Calculated properties

| formula | symmetry | method | result |
|---|---|---|---|
| Rb2LiInBi2 | Ibam | r2SCAN+rVV10 | field gradient Vzz (Bi) -52.2 ×10²¹ V/m²; field gradient's asymmetry (Bi) 0.23; quadrupole coupling size (Bi) 533 MHz; highest NQR line (Bi) 88.4 MHz |
| Ba2 O6 Pa1 Sc1 | Fm-3m, #225 | DFT-r2SCAN | distance to the next valence band 0.00 eV |
| Ca1 Ge1 N1 Ru2 | Cmcm, #63 | DFT-r2SCAN | mean interband ε2 from 800 to 2500 nm 28 |
| La1 O8 Ru1 Sr3 Zn1 | Amm2, #38 | r2SCAN shifted to the HSE06 gap | refractive index at 589 nm (along a) 2.31; refractive index at 589 nm (along b) 2.30; refractive index at 589 nm (along c) 2.26 |
| ordered SrGe1.5Si0.5 | Fmmm, #69 | DFT-r2SCAN | states at the Fermi level 0.36 per eV per atom |
| Ag1 F6 Pd1 Pt1 | P4_2nm, #102 | DFT-r2SCAN | other spins edge below the valence band top 0.98 eV; other spins edge above the conduction band bottom 0.50 eV |
| cubic double perovskite NaBa2OsO6 | - | DFT-r2SCAN | electrons per atom (filled shells, Ba 5p) 5.9; band centre from the Fermi level (filled shells, Ba 5p) -12.24 eV; electrons per atom (filled shells, Os 5d) 4.7; band centre from the Fermi level (filled shells, Os 5d) -6.53 eV; electrons per atom (filled shells, O 2p) 5.0; band centre from the Fermi level (filled shells, O 2p) -3.51 eV |
| Ru1 Ta3 V1 | C2/m, #12 | DFT-r2SCAN | field gradient Vzz (V) 0.82 ×10²¹ V/m²; field gradient's asymmetry (V) 0.84; quadrupole coupling size (V) 1.03 MHz; highest NQR line (V) 0.203 MHz; field gradient Vzz (Ru) 4.21 ×10²¹ V/m²; field gradient's asymmetry (Ru) 0.50 |
| Sr4SnN4 | P-1 | DFT-r2SCAN | volume 19 Å³ per atom |
| C4H10N8O6Sr | P-1, #2 | r2SCAN+rVV10 | energy above hull 248 meV/atom; cohesive energy 4.48 eV/atom; density 2.18 g/cm³ |
| Ni3PtO6 | P21/c | r2SCAN+U | states at the Fermi level per eV per atom of its element (Ni 3d) 0.20; states at the Fermi level per eV per atom of its element (Pt 5d) 0.46; states at the Fermi level per eV per atom of its element (O 2p) 0.32 |
| In1 Li1 S4 Zn2 | I-42m, #121 | DFT-r2SCAN | hole mass (in the ab plane) 0.93 m_e; hole mass (along c) 0.97 m_e |